DFT results

formation of CH₂CH* and H* from CH₃CH* on the Mo/N-terminated β-Mo₂N(001) slab by harmonic transition-state theory on RPBE//rev-vdW-DF2 -> log10 of the forward rate constant in s⁻¹ (200 °C) 8.6, log10 of the forward rate constant in s⁻¹ (300 °C) 9.4, log10 of the forward rate constant in s⁻¹ (400 °C) 9.9, log10 of the backward rate constant in s⁻¹ (300 °C, per site at unit coverages) 7.6
dissociation of adsorbed SiClN(CH₃)₂ into adsorbed N(CH₃)₂ and SiCl on the Si-terminated (112) surface of tetragonal MoSi₂ by harmonic transition-state theory on RPBE//rev-vdW-DF2 -> log10 of the forward rate constant in s⁻¹ (200 °C) 12.1, log10 of the forward rate constant in s⁻¹ (300 °C) 12.3, log10 of the forward rate constant in s⁻¹ (400 °C) 12.4